Computed values

1. BaZn2Si2O7 (Cmcm), +4.5% shear strain between [100] and [001]: PBEsol average electron effective mass 0.41 m₀
2. Ti$_{3}$CoNi$_{2}$Si$_{3}$ (P3m1, no. 156): r2SCAN unit-cell edge length a 3.793 Å, c-axis lattice parameter 10.43 Å, mass density 5.167 g/cc, average nearest-neighbor distance 2.352 Å
3. K3NaAu2As2 (Pm), at 4 GPa: HSE06 calculated smallest valence-to-conduction band gap at the same k-point 1.516 eV
4. CH$_{7}$P$_{7}$O$_{4}$ (Pc, no. 7), 1.5 GPa: rVV10 V/N 13.5 Å³ per atom
5. fergusonite LaNbO$_{4}$ (C2/c, no. 15), [100]–[010] shear strain: +1.5%: PBEsol (remark: doubtful) harmonic mean of the directional hole effective masses 1.912 m₀
6. Ni5PdIn9 (P31m): HSE06 V/N 18.0 Å³ per atom
7. PtS (P42/m), +0.75% shear strain between [100] and [001]: MS-PBEl calculated smallest valence-to-conduction band gap at the same k-point 0.387 eV; vs expt.: unstrained PtS (P42/mmc): band gap 0.64 eV (thermal gap)
8. MoRu$_{2}$Zn (Fm-3m, no. 225): AM05 V/N 13.7 Å³ per atom
9. TaF$_{4}$ (I4/mmm, no. 139): HISS+SOC DOS within ~0.2 eV of E$_{F}$ 0.252 states/eV per atom
10. ScSnN$_{2}$ (P4/mmm, no. 123): RPA@r2SCAN E$_{f}$ -0.65 eV/atom
11. H$_{4}$MnAs$_{3}$NS$_{6}$ (R3, no. 146): r2SCAN+rVV10 magnetic moment 0.33 μB/atom
12. V$_{7}$Co (I4/mmm, no. 139): PBEsol wavenumber of the lowest-lying optical phonon at the Brillouin zone centre (negative if imaginary) 162.8 cm-1
13. Ga$_{4}$Al$_{3}$P$_{6}$As (R3m, no. 160), biaxially strained by -0.5% in the (10-10) plane: r2SCAN V/N 20.5 Å³ per atom
14. CsAcS2 (P63/mmc): PBEsol average electron effective mass 0.56 m₀
15. VMnPt4Al2 (No. 99), [100]–[001] shear strain: +0.75%: r2SCAN DOS within ~0.4 eV of E$_{F}$ 0.386 states/eV per atom, maximum atom-resolved spin moment 3.912 μ_B
16. MoRu$_{5}$ (Cmmm, no. 65), biaxially strained by -1% in the (001) plane: PBEsol V/N 13.5 Å³ per atom